{"formula": "hexagonal gallium mononitride", "case": "Fe-Mg pair (Fe(Ga)–Mg(Ga)), charge 0, spin 2, about Cs symmetry, nucleus: Ga with 4 N at 1.91 to 1.98 Å, 3.21 Å from the atom with the most spin, mean of 2 alike", "xc": "HSE", "spin density integrated over the atom's Voronoi cell [electrons]": 0.009, "spin-up minus spin-down s occupation in the atom's PAW sphere [electrons]": 0.002, "p contribution to the site's PAW-sphere spin magnetisation [electrons]": 0.004, "Nd↑ − Nd↓ in the atom's PAW sphere [electrons]": 0.002}
{"formula": "hafnium zirconate", "sg": "Pc", "case": "Ta-H pair (Ta(Hf)–H(i)), polar orthorhombic phase, Hf and Zr in alternate (001) planes, charge +1, spin 1/2, about C1 symmetry, nucleus: Ta with 7 O at 2.01 to 2.31 Å, part of the defect and with the most spin", "xc": "HSE", "remark": "this charge is never the stable one", "spin density integrated over the atom's Voronoi cell [electrons]": 0.682, "spin-up minus spin-down s occupation in the atom's PAW sphere [electrons]": 0.086, "p contribution to the site's PAW-sphere spin magnetisation [electrons]": 0.001, "Nd↑ − Nd↓ in the atom's PAW sphere [electrons]": 0.681, "f-orbital spin population in the atom's PAW sphere [electrons]": 0.001}